Simulation summary

DFT-r2SCAN gives BaNi2N4 [Cmmm] an imaginary part of the interband dielectric function at 0.5 eV of 3.5, an imaginary part of the interband dielectric function at 0.75 eV of 3.8, an imaginary part of the interband dielectric function at 1 eV of 6.3, an imaginary part of the interband dielectric function at 1.25 eV of 11, an imaginary part of the interband dielectric function at 1.5 eV of 9.3 and an imaginary part of the interband dielectric function at 2 eV of 9.3. DFT-r2SCAN predicts that Zr3Ir2Si3 [Cmcm] has an imaginary part of the interband dielectric function at 0.5 eV of 38, an imaginary part of the interband dielectric function at 0.75 eV of 22, an imaginary part of the interband dielectric function at 1 eV of 18, an imaginary part of the interband dielectric function at 1.25 eV of 18, an imaginary part of the interband dielectric function at 1.5 eV of 20 and an imaginary part of the interband dielectric function at 2 eV of 18. r²SCAN+rVV10 predicts that La6CBi2N [Fm-3m] has an imaginary part of the interband dielectric function at 0.5 eV of 8.2, an imaginary part of the interband dielectric function at 0.75 eV of 38, an imaginary part of the interband dielectric function at 1 eV of 21, an imaginary part of the interband dielectric function at 1.25 eV of 9.1, an imaginary part of the interband dielectric function at 1.5 eV of 9.0 and an imaginary part of the interband dielectric function at 2 eV of 6.4. DFT-r2SCAN gives Rh2IrZn8 [Immm] an imaginary part of the interband dielectric function at 3 eV of 10 and an imaginary part of the interband dielectric function at 5 eV of 9.8. DFT-r2SCAN gives BaPd12Ge6 [R-3m] an imaginary part of the interband dielectric function at 0.5 eV of 73, an imaginary part of the interband dielectric function at 0.75 eV of 42, an imaginary part of the interband dielectric function at 1 eV of 26, an imaginary part of the interband dielectric function at 1.25 eV of 21, an imaginary part of the interband dielectric function at 1.5 eV of 18 and an imaginary part of the interband dielectric function at 2 eV of 19. DFT-r2SCAN gives La2Rh3PtGa4 [P-4m2] an imaginary part of the interband dielectric function at 3 eV of 12 and an imaginary part of the interband dielectric function at 5 eV of 6.5. DFT-r2SCAN gives Pt7InSi2 [I4/mmm] an imaginary part of the interband dielectric function at 0.5 eV of 65, an imaginary part of the interband dielectric function at 0.75 eV of 54, an imaginary part of the interband dielectric function at 1 eV of 30, an imaginary part of the interband dielectric function at 1.25 eV of 31, an imaginary part of the interband dielectric function at 1.5 eV of 34 and an imaginary part of the interband dielectric function at 2 eV of 24. DFT-r2SCAN predicts that NbAuBi [I4/mmm] has an imaginary part of the interband dielectric function at 3 eV of 21 and an imaginary part of the interband dielectric function at 5 eV of 9.5. r²SCAN+rVV10 predicts that IrBi4 [R-3m] has an imaginary part of the interband dielectric function at 0.5 eV of 36, an imaginary part of the interband dielectric function at 0.75 eV of 19, an imaginary part of the interband dielectric function at 1 eV of 18, an imaginary part of the interband dielectric function at 1.25 eV of 16, an imaginary part of the interband dielectric function at 1.5 eV of 18 and an imaginary part of the interband dielectric function at 2 eV of 21. DFT-r2SCAN gives Ca2RhAu3Ga4 [P-4m2] an imaginary part of the interband dielectric function at 3 eV of 7.9 and an imaginary part of the interband dielectric function at 5 eV of 5.9. DFT-r2SCAN predicts that HoPd3S4 [Pm-3n] has an imaginary part of the interband dielectric function at 3 eV of 9.8 and an imaginary part of the interband dielectric function at 5 eV of 7.8. DFT-r2SCAN gives SrRhGeSi2 [I4mm] an imaginary part of the interband dielectric function at 0.5 eV of 79, an imaginary part of the interband dielectric function at 0.75 eV of 63, an imaginary part of the interband dielectric function at 1 eV of 49, an imaginary part of the interband dielectric function at 1.25 eV of 41, an imaginary part of the interband dielectric function at 1.5 eV of 28 and an imaginary part of the interband dielectric function at 2 eV of 11.